LaSF (Pnma)
functional: r2SCAN
S NQCC (absolute value): 1.72 MHz
highest zero-field quadrupole resonance frequency of the S nuclei: 0.971 MHz
F-site Vzz: -3.67 ×10²¹ V/m²
fluorine electric field gradient (EFG) asymmetry parameter: 0.05

TiMoN2 (P4/mmm)
functional: r2SCAN
Mo NQCC (absolute value): 1.29 MHz
highest zero-field quadrupole resonance frequency of the Mo nuclei: 0.388 MHz

monoclinic C5H5AlBr3N (P21/c, No. 14)
functional: r2SCAN+rVV10
Al NQCC (absolute value): 1.27 MHz
highest zero-field quadrupole resonance frequency of the Al nuclei: 0.349 MHz

rhombohedral Ni9La2Ba (R-3m, No. 166)
functional: r2SCAN
La NQCC (absolute value): 7.22 MHz
highest zero-field quadrupole resonance frequency of the La nuclei: 1.55 MHz

orthorhombic PdIrNbTa (Pmmm, No. 47)
functional: r2SCAN
Nb NQCC (absolute value): 15.2 MHz
highest zero-field quadrupole resonance frequency of the Nb nuclei: 2.45 MHz
Pd-site Vzz: -1.59 ×10²¹ V/m²
palladium electric field gradient (EFG) asymmetry parameter: 0.05
Pd NQCC (absolute value): 25.3 MHz
highest zero-field quadrupole resonance frequency of the Pd nuclei: 7.60 MHz

trigonal FeMnRb2H6 (P-3m1, No. 164)
functional: r2SCAN
H NQCC (absolute value): 0.049 MHz
highest zero-field quadrupole resonance frequency of the H nuclei: 0.044 MHz

tetragonal RuO2F2 (P41212, No. 92)
functional: r2SCAN
O NQCC (absolute value): 3.00 MHz
highest zero-field quadrupole resonance frequency of the O nuclei: 0.872 MHz
F-site Vzz: 15.6 ×10²¹ V/m²
fluorine electric field gradient (EFG) asymmetry parameter: 0.14

tetragonal K2GeBr2Cl2 (I4/mmm, No. 139)
functional: r2SCAN+rVV10
Ge NQCC (absolute value): 3.58 MHz
highest zero-field quadrupole resonance frequency of the Ge nuclei: 0.596 MHz
Br-site Vzz: 13.8 ×10²¹ V/m²
bromine electric field gradient (EFG) asymmetry parameter: 0.00
Br NQCC (absolute value): 103 MHz
highest zero-field quadrupole resonance frequency of the Br nuclei: 51.3 MHz